Simulation summary

We ran r2SCAN on diffusion of the Si vacancy along the coincidence interface of tetragonal MoSi2(110) with bcc Ta(110) (3:7 coincidence cell, rotation angle 24.7°, Ta strained by 1.4% and -3.1%) (remark: this method missed its lab check; an idealized interface) and found that its migration barrier in the easiest direction minus the bulk's, plus the segregation energy is -0.02 eV.